Computed values

| formula | symmetry | system | theory | remark | result |
|---|---|---|---|---|---|
| CH₃CCH adsorbed on the Al/Rh-terminated RhAl(110) surface | - | - | rev-vdW-DF2 | - | ΔZPE of adsorption 0.06 eV; adsorbate net charge from Bader charge analysis -1.07 e; ΔΦ (after minus before adsorption) at one adsorbate per 1.01 nm² -0.52 eV; largest harmonic frequency of the adsorbed species 3005 cm⁻¹ |
| H-covered Si(001)-2×1, with its top layer of Ge | - | reaction H* + H* → H2(g) (recombinative desorption) at neighbouring atoms of two dimers in one row (Ge-H and Ge-H), 2.36 nm² surface cell | r2SCAN+rVV10 | - | ZPVE correction to the activation barrier -0.07 eV; change in the reaction energy on including ZPE, with the products fully separated -0.14 eV |
| amorphous In-Zn oxide (In:Zn = 1:1) | - | O atom (bonded to 4 Zn; 3.46 Å from the defect) at interstitial H (charge -1; as a hydroxyl; nearest metals Zn at 2.7 Å, In at 2.7 Å, In at 2.8 Å, Zn at 2.8 Å and In at 3.0 Å) | LAK on r2SCAN geometries | such values missed their lab check; a learned potential made the glass; it may ionize in a larger cell; metals trap two of the electrons, and in HSE06 such forms are almost never as stable as charge +1; includes a lasting rearrangement of the glass | ¹⁷O C_Q -1.94 MHz |
| bixbyite In₂O₃ | - | scandium atom occupying an indium lattice site (ScIn), charge-state-specific ground-state geometry | DD-r2SCAN | the supercell may bias an open shell's anisotropy; not checked against measurements | biaxial strain coefficient of the defect formation energy ((001) plane, tensile positive), lowest value over all orientations, charge state +1, Fermi energy at the valence-band edge -24 meV/%; biaxial strain coefficient of the defect formation energy ((001) plane, tensile positive), highest value over all orientations, charge state +1, Fermi energy at the valence-band edge 32 meV/%; strain derivative of the defect formation energy for uniaxial stress along [110] (tensile strain positive), charge state +1, EF at the VBM, minimum over defect orientations -12 meV/%; maximum strain derivative of the defect formation energy over orientations, uniaxial tension along [110], charge state +1, Fermi level at the VBM 20 meV/% |
| (0001) face of low quartz (α-SiO₂), terminated by geminal silanols at 9.7 per nm² | - | C atom (bonded to 3 H and C; one of 2 alike) of intact adsorbed AlMe2(OiPr), coverage 0.70 × 10¹⁴ cm⁻² | PBEsol ΔSCF on r2SCAN+rVV10 geometries | its lab check passed, but had no case like this | C 1s BE (vs. E_vac of the adsorbate-free surface, one-point calibration to experiment) 289.81 eV |
| O vacancy near the interface of SiO₂ on both polar faces of 4H-SiC | - | 5.2 Å into the amorphous SiO2 from interface 1, the Si face, (0001), of 4H-SiC against SiO2, total charge 0, reaction: Si-Si + H2O → Si-OH + H-Si | DFT-HSE06 | one path at one site in one model; not checked against measurements | ΔEIS vs. neutral site + H₂O(g) 0.09 eV; ΔETS vs. neutral site + H₂O(g) 1.32 eV; final-state energy relative to the isolated neutral site and gas-phase H₂O -1.86 eV |
| O-site H (H_O) in a low-density amorphous InGaZnO₄ model (4.75 g/cm³) | - | avg. over sites | DD-PBE0 | a learned potential made the glass; not checked against measurements | H incorporation energy per atom in the vacancy, referenced to H₂ gas, charge 0 when empty and +1 when filled, Fermi level at the CBM (negative is favorable) 0.49 eV; H incorporation energy per atom in the vacancy, referenced to H₂ gas, charge +2 when empty and +1 when filled, Fermi level at the CBM (negative is favorable) -1.70 eV |
| Si-Si oxidation in the Si(SiH₃)F₂-SiH₃ silicon cluster model by Cl₂(aq) | - | 3 more waters included explicitly, 1 mol dm⁻³ etchant, oxidation proceeds stepwise | PBE0-D3(BJ)/SMD//B3LYP-D4 | this method missed its lab check | ΔG‡ at 25 °C (maximum rise in G from the reactants or any prior minimum) 64.8 kJ/mol; log10 of the Eyring rate constant per bond (s⁻¹) at 25 °C and 1 M etchant 1.4 |
| bare CoSi₂(111) slab whose topmost trilayer is Si–Co–Si | - | surface Si atom (bonded to 3 Co and 3 Si, and to O of the adsorbate; 0.1 Å below the adsorbate-free surface's top heavy atom) beside reacted HCOOH (split into OH (on Si) and CHO (on Co and Si)), coverage 0.91 × 10¹⁴ cm⁻² | r2SCAN ΔSCF on r2SCAN+rVV10 geometries | its lab check passed, but had no case like this; other products may be lower | Si 2p3/2 binding energy (referenced to the Fermi level, calibrated to one measured line) 99.72 eV; ΔBE(Si 2p3/2) vs. the substrate peak 0.33 eV; ΔBE_initial(Si 2p3/2) vs. substrate peak 0.28 eV; screening component of the substrate-referenced silicon 2p3/2 binding-energy shift 0.05 eV |
| YSn₂ | Cmcm, no. 63 | crystal structure from r2SCAN, cell edges c, a, b in order of increasing length | DFT-HSE06 | - | ρ₀λ product along a (constant mean free path approximation) 17.5 ×10⁻¹⁶ Ω m²; b-axis ρ₀λ figure of merit in the constant-mean-free-path approximation 21.5 ×10⁻¹⁶ Ω m²; ρ₀λ product along c (constant mean free path approximation) 12.3 ×10⁻¹⁶ Ω m²; resistivity times electron mean free path (same λ for all states, from the directional mean of the conductivity) 16.2 ×10⁻¹⁶ Ω m² |
| RuAl | Pm-3m | in shear on (112) along [-1-11], other stresses relaxed | DFT-PBEsol | past the first instability in r2SCAN | true stress in shear at 22.2% strain 16.2 GPa; true stress in shear at 24.5% strain 15.6 GPa; true stress in shear at 28% strain 13.6 GPa |
| one Sn atom on free-standing monolayer h-BN with a four-atom hole (one N and its three neighbours) whose 6 rim atoms each carry one H | - | - | r2SCAN+rVV10 | this method missed its lab check | adsorption energy at the most stable site, relative to the isolated atom (positive = bound) 0.71 eV; transition-state energy for penetration relative to the free atom 1.15 eV; lowest-energy-site energy with respect to bulk tin 2.68 eV; ΔETS for passing through the sheet (ref. bulk Sn) 4.54 eV; energy relative to an adatom on the pristine sheet at its deepest site -0.15 eV; energy of the penetration transition state referenced to the adatom on the pristine sheet 1.71 eV |
| amorphous indium gallium zinc oxide with an atomic ratio of In:Ga:Zn = 2:2:1 | - | 28 Ga atoms, quenched sample no. 2, free of defects | LAK on r2SCAN geometries | such values missed their lab check; a learned potential made the glass | all-site mean magnitude of C_Q (eQV_zz/h) for ⁷¹Ga 15.8 MHz; mean absolute ⁷¹Ga C_Q of the 21 GaO4 sites 16.7 MHz; mean absolute ⁷¹Ga C_Q of the 7 GaO5 sites 13.3 MHz |
| amorphous Al₂O₃ bearing 7.2 fluorine atoms per square nanometer | - | (dimethylamino)trimethylsilane adsorbed, 1.11 nm² supercell | ωB97M-V//r2SCAN+rVV10 | not checked against measurements; one patch of a glass that a learned potential made; the slab has a lower form | molecular adsorption energy (negative if bound) -2.00 eV |
| CNC(CH₃)(O)NC(ads) → CNC(CH₃)NC(ads) + O(ads) on the Rh(111) surface | - | - | rev-vdW-DF2 | - | TS C···O distance (bond cleavage) 1.64 Å; magnitude of the imaginary frequency at the transition state in the rigid-slab approximation 276 cm⁻¹; net Bader charge of the adsorbate at the transition state -1.07 e; ZPVE correction to the forward barrier height -0.02 eV |
| an isolated pair of neutral Ru and Xe atoms | - | lowest electronic state found, classical scattering by the repulsive part of the potential, by centre-of-mass energy | scalar-relativistic MP2 | not checked against measurements | diffusion cross section at 100 eV 5.46 Å²; diffusion cross section at 300 eV 3.55 Å² |
| initially bare Ge(100), with buckled dimers (p(2×2)), after adsorbing 15.6 F per nm² | - | removal of one surface atom as GeF3(g), 1.28 nm² cell | rev-vdW-DF2//r2SCAN+rVV10 | not checked against measurements; a rebuilt layer, which a real surface needn't reach; an upper bound | energy of removal at the most favourable site found, using surface ligands where any are needed 2.41 eV |
| uncovered (111) face of copper | - | surface Cu atom (bonded to 9 Cu, and to C of the adsorbate; 0.1 Å above the adsorbate-free surface's top heavy atom; one of 3 alike) beside intact adsorbed CH2, coverage 1.14 × 10¹⁴ cm⁻² | r2SCAN ΔSCF on r2SCAN+rVV10 geometries | - | Cu 2p3/2 binding energy (referenced to the Fermi level, calibrated to one measured line) 932.71 eV; ΔBE(Cu 2p3/2) vs. the substrate peak -0.09 eV; ΔBE_initial(Cu 2p3/2) vs. substrate peak 0.06 eV; screening component of the substrate-referenced copper 2p3/2 binding-energy shift -0.15 eV |
| an isolated pair of neutral Rb and Tc atoms | - | lowest electronic state found, relative to the separate atoms | scalar-relativistic Hartree-Fock | not checked against measurements | pair interaction energy at an interatomic distance of 0.8 Å 493.4 eV; pair interaction energy at an interatomic distance of 0.9 Å 315.0 eV; pair interaction energy at an interatomic distance of 1 Å 202.6 eV; pair interaction energy at an interatomic distance of 1.1 Å 132.0 eV; pair interaction energy at an interatomic distance of 1.2 Å 87.29 eV; pair interaction energy at an interatomic distance of 1.3 Å 59.16 eV |
| wz-Al₀.₇₅Sc₀.₂₅N with a cation-site Ga concentration of 16.7% | - | (0001) thin film, in-plane biaxial strain +3%, one Al₂₈Sc₁₂Ga₈N₄₈ quasirandom supercell, homogeneous ferroelectric switching along the path through the planar h-BN-like configuration | DFT-r2SCAN | the same calculation in r2SCAN+rVV10 missed its lab check; real films switch at far lower fields | Ec,int from the path's maximum slope, forward direction 17.9 MV/cm; homogeneous-switching coercive field from the path's steepest slope, backward 17.6 MV/cm |
| one added water molecule (whole or as two hydroxyls) in amorphous In-Zn oxide (In:Zn = 1:2) | - | Fermi level at the conduction band minimum, against water vapour | DFT-r2SCAN | a learned potential made the glass; not checked against measurements, and a related check on crystals missed; without dispersion | standard deviation over sites beside voids of the formation energy (charge 0, as two hydroxyls) 0.37 eV; standard deviation over sites beside voids of the formation energy (charge 0, as a whole molecule) 0.27 eV |
| CuAl₂ | I4/mcm, no. 140 | freestanding 1.1 nm (100) film, atomic layers: 11, termination: Al on both faces, as-cut spacing to next Al layer: 1.09 Å, temperature: 300 K, transport direction: [001] | RPBE on rescaled r2SCAN geometries | not checked against measurements | width-normalised ballistic conductance for a chemical potential shift of -0.2 eV 14.9 G₀/nm; width-normalised ballistic conductance for a chemical potential shift of -0.1 eV 15.3 G₀/nm; width-normalised ballistic conductance for a chemical potential shift of +0.1 eV 14.5 G₀/nm; width-normalised ballistic conductance for a chemical potential shift of +0.2 eV 14.3 G₀/nm |
| thermal ALD of Al3Ti on Al-terminated Al3Ti(110) from TiCpCl3, then Al(N(CH3)2)3, then H2 | - | doses: 10 Pa for 2 s then 100 Pa for 10 s then 100 Pa for 10 s, with 5 s purges | a mean-field microkinetic model on optB88-vdW//rev-vdW-DF2 (worse than guessing on published processes) | this model missed its lab check; the model has no sink for the precursor's carbon, so any that stays limits growth; no growth of Al3Ti, with solid TiC favoured; that may be false, as this functional puts deposition too far uphill; not yet steady | net Al GPC at 300 °C -0.090 atoms/nm²; net Ti GPC at 300 °C 0.00 atoms/nm²; net Al GPC at 400 °C -0.0076 atoms/nm²; net Ti GPC at 400 °C 0.00 atoms/nm² |
| CH₂CHC(O)CHCHCHC(ads) → CH₂CHC(O)CHCCHC(ads) + H(ads) on the Ni(111) surface | - | - | rev-vdW-DF2 | - | TS C···H distance (bond cleavage) 1.69 Å; magnitude of the imaginary frequency at the transition state in the rigid-slab approximation 874 cm⁻¹; net Bader charge of the adsorbate at the transition state -1.31 e; ZPVE correction to the forward barrier height -0.17 eV |
| aqueous cleavage of the Si-N bond of Si(NHSiH3)3-NH2 (a cluster model of silicon nitride) by water (helped by acetic acid) | - | 3 additional explicit water molecules, 1 M etchant, associative mechanism | r2SCAN-D4/SMD//B3LYP-D4 | this method missed its lab check; in ωB97M-V/SMD it lies below a neighboring minimum, so is no barrier from that side | ΔG of TS2 vs. separated reactants (H transfer, 25 °C) 2.8 kJ/mol; TS3 free energy vs. free reactants (Si-N bond rupture, 25 °C) 6.9 kJ/mol |
| TiCl₄ on Co(0001) with every fcc hollow filled by H | - | non-dissociative adsorption, θ = 1.19 nm⁻² | r2SCAN+rVV10 | - | Q_Bader(adsorbate), net -0.06 e; change in work function on adsorption (ΔΦ) 0.12 eV; modulus of the adsorbate's Hirshfeld-projected spin magnetic moment 0.00 μB |
| aqueous species Zn(C₃H₆NO₂)(H₂O)₄⁺ | - | octahedral, singlet, ligand bound by 1 amine N and 1 carboxyl O; ligand, in any protonation state: L-alaninate | B3LYP-D4/C-PCM with no outer waters | - | harmonic wavenumber of the highest-frequency mode 3830 cm⁻¹ |
| amorphous indium gallium zinc oxide with an atomic ratio of In:Ga:Zn = 5:1:6 | - | H atom (neighbours Zn at 1.65 Å (which has 3 O), In at 1.88 Å (5 O); nearest O at 2.44 and 2.66 Å) at an O vacancy holding one H (charge 0; as H on metal; the missing O was bonded to 1 In and 3 Zn; nearest metals Zn at 1.9 Å, Zn at 2.0 Å, In at 2.2 Å, Zn at 2.2 Å and Zn at 3.1 Å) | DFT-r2SCAN | not checked against measurements; a learned potential made the glass; it may ionize in a larger cell; this form is never the stable one in HSE06 | ¹H isotropic hyperfine parameter a 29.3 MHz; ¹H hyperfine coupling tensor principal component (smallest in magnitude) 27.5 MHz; ¹H hyperfine coupling tensor principal component (intermediate in magnitude) 28.0 MHz; ¹H hyperfine coupling tensor principal component (largest in magnitude) 32.2 MHz |
| isolated ZrO₂(111) slab of 5 cation planes built from the cubic P-43m phase | - | 2 O per face in a 45 Å² surface unit cell, each replaced with 2 F | r2SCAN+rVV10 | not checked against measurements; the film left that phase as it relaxed, and what it became depends on the search | vertical distance from cation layer 1 to cation layer 2, counted from the surface and averaged over the upper and lower faces 3.063 Å; vertical distance from cation layer 2 to cation layer 3, counted from the surface and averaged over the upper and lower faces 3.015 Å |
| the gas-phase ion-pair formation e⁻ + ScCl2(NCO) → ScCl(NCO)⁺ + Cl⁻ + e⁻ | - | - | ωB97M-V//ωB97X-D3(BJ) | not checked against measurements | thermodynamic threshold energy at 0 K 8.51 eV |
| Li₅In₄ | P-3m1, no. 164 | DFT-r2SCAN optimised crystal structure | r2SCAN + SOC | - | G/A (ballistic) across (0001) 0.307 ×10¹⁵ S/m²; G/A (ballistic) across (10-10) 0.307 ×10¹⁵ S/m²; G/A (ballistic) across (11-20) 0.309 ×10¹⁵ S/m²; G/A (ballistic) across (10-11) 0.299 ×10¹⁵ S/m² |
| monoclinic HfO₂ | P2₁/c, no. 14 | fluorine atom occupying an oxygen lattice site neighboring the hydrogen interstitial (F_O–Hᵢ), q = -1, S = 1/2, 3-fold coordinated O site with a mean Hf–O distance of 2.08 Å, approximate C1 symmetry | r2SCAN on HSE06 geometries | this charge is never the stable one | total spin population on the F atoms 0.01 electrons; total spin population on the H atoms 0.00 electrons; total spin population on the Hf atoms 0.64 electrons; total spin population on the O atoms 0.36 electrons |